Task: estimate the r2SCAN result for half-Heusler DyPdBi.
Answer: mean Bader charge (Dy) 1.62 e, mean Bader charge (Pd) -1.05 e and mean Bader charge (Bi) -0.57 e

Q: What does r2SCAN give for ScHf3Cu2 (P4mm, tetragonal)?
A: The mean Bader charge (Sc) is 1.27 e, the mean Bader charge (Hf) is 0.50 e and the mean Bader charge (Cu) is -1.25 e.

Task: estimate the r2SCAN result for Rb3Sr2RuO6 (C2/m, monoclinic).
Answer: energy above hull 11 meV/atom, cohesive energy 4.37 eV/atom and density 5.09 g/cm³

Q: What does HSE06 give for ZnAu2F8 (P4/mcc, tetragonal)?
A: The computed band gap is 3.74 eV.

Task: estimate the r²SCAN+rVV10 result for Cs2N2Br (C2/m, monoclinic).
Answer: nearest neighbours (N–N) 1.16 Å, nearest neighbours (Cs–N) 3.12 Å and nearest neighbours (Cs–Br) 3.57 Å

Task: estimate the r2SCAN result for SrRh2P2 (I4/mmm, tetragonal).
Answer: plasma frequency 4.32 eV, rms Fermi velocity 4.91 ×10⁵ m/s, resistivity times mean free path 13.9 ×10⁻¹⁶ Ω m², lowest plasma frequency 3.87 eV, highest plasma frequency 4.53 eV and resistivity times mean free path along best axis 12.5 ×10⁻¹⁶ Ω m²

Q: What does r2SCAN give for Ca8Mg2Ir (C2/m, monoclinic)?
A: The states at Fermi level with spin-orbit coupling is 0.90 per eV per atom and the cohesive energy with spin-orbit coupling is 2.50 eV/atom.

Task: estimate the r²SCAN+rVV10 result for CuCrTe4 (P2/m, monoclinic).
Answer: quadrupole coupling size (Cr) 3.15 MHz and highest NQR line (Cr) 1.60 MHz

Q: What does r²SCAN+rVV10 give for Pb2(HF2)(PF6)F2 (P-1, triclinic)?
A: The electrons per atom (filled shells, Pb 6s) is 1.9, the band centre from the valence band top (filled shells, Pb 6s) is -3.85 eV, the electrons per atom (filled shells, Pb 6p) is 0.7, the band centre from the valence band top (filled shells, Pb 6p) is -2.95 eV, the electrons per atom (filled shells, P 3p) is 0.8 and the band centre from the valence band top (filled shells, P 3p) is -6.94 eV.

Q: What does r2SCAN give for Mg2CoNi2Zn5 (P4/mbm, tetragonal)?
A: The field gradient Vzz (Mg) is -2.34 ×10²¹ V/m², the field gradient's asymmetry (Mg) is 0.64, the quadrupole coupling size (Mg) is 11.3 MHz, the highest NQR line (Mg) is 3.16 MHz, the field gradient Vzz (Co) is 3.34 ×10²¹ V/m² and the field gradient's asymmetry (Co) is 0.25.

Q: What does r2SCAN give for MnPt2Zn (I4/mmm, tetragonal)?
A: The interband ε2 (3 eV) is 18 and the interband ε2 (5 eV) is 8.0.

Q: What does r²SCAN+rVV10 give for C12H11BrO4S (P-1, triclinic)?
A: The field gradient Vzz (S) is -20.1 ×10²¹ V/m², the field gradient's asymmetry (S) is 0.23, the quadrupole coupling size (S) is 33.8 MHz, the highest NQR line (S) is 17.0 MHz, the field gradient Vzz (Br) is 73.1 ×10²¹ V/m² and the field gradient's asymmetry (Br) is 0.08.

Q: What does r2SCAN give for Ca2Pd2Zn (C2/c, monoclinic)?
A: The absorption of a small sphere in water (400 to 700 nm) is 29 μm²/μm³ and the absorption of a small sphere in water (700 to 1350 nm) is 6.3 μm²/μm³.

Q: What does r²SCAN+rVV10 shifted to the HSE06 gap give for Cs3RbCl4 (Cmmm, orthorhombic)?
A: The onset of direct absorption at 1 per μm is 6.29 eV, the computed onset above band gap is 0.10 eV, the onset of direct absorption at 10 per μm is 6.81 eV, the direct absorption at 589 nm is 0.00 per μm and the efficiency of an ideal solar cell 0.5 μm thick by direct absorption is 0.0 %.

Task: estimate the r2SCAN result for RbNdTa2O7 (P4/mmm).
Answer: bulk over shear modulus 2.62, longitudinal sound speed 4.33 km/s, transverse sound speed 2.18 km/s, mean sound speed 2.44 km/s, Debye temperature 294 K and minimum lattice thermal conductivity 0.79 W/(m K)

Q: What does r2SCAN give for UCuP2 (I4/mmm, tetragonal)?
A: The density is 8.86 g/cm³.
Experiment gives UCuP2 (tetragonal) a density of 9.01 g/cm³.

Q: What does r2SCAN give for BiInWO6 (P-31c, trigonal)?
A: The formation energy is -1.87 eV per atom.

Task: estimate the r²SCAN+rVV10 result for C14H12BrNO (P21, monoclinic).
Answer: volume 9.7 Å³ per atom

Task: estimate the r2SCAN result for PtGa2Al6 (Immm, orthorhombic).
Answer: volume 17.9 Å³ per atom

Q: What does r2SCAN give for LuNiSi3 (Cmmm, orthorhombic)?
A: The plasma frequency is 4.41 eV, the rms Fermi velocity is 7.31 ×10⁵ m/s, the resistivity times mean free path is 19.5 ×10⁻¹⁶ Ω m², the lowest plasma frequency is 2.74 eV, the highest plasma frequency is 5.17 eV and the resistivity times mean free path along best axis is 14.8 ×10⁻¹⁶ Ω m².

Task: estimate the HSE06 result for Cs2ZnSe2 (Ibam, orthorhombic).
Answer: computed least direct gap 3.36 eV and computed band gap with spin-orbit coupling 3.20 eV

Task: estimate the r2SCAN result for Li7VAs4 (C2/c).
Answer: electron density of states mass 3.9 m_e, effective density of conduction states at 300 K 1.9e+20 per cm³, distance to the next conduction band 0.00 eV, hole mass 1.3 m_e, hole density of states mass 2.8 m_e and effective density of valence states at 300 K 1.2e+20 per cm³

Task: estimate the r2SCAN result for La5Pb4 (Pnma, orthorhombic).
Answer: states at the Fermi level 0.37 per eV per atom

Q: What does r²SCAN+U give for La3Fe2Cr2CmO12 (Pmm2)?
A: The electron density of states mass is 18 m_e, the effective density of conduction states at 300 K is 2e+21 per cm³, the distance to the next conduction band of its spin is 0.00 eV, the hole mass is 4.7 m_e, the hole density of states mass is 6.8 m_e and the effective density of valence states at 300 K is 4.4e+20 per cm³.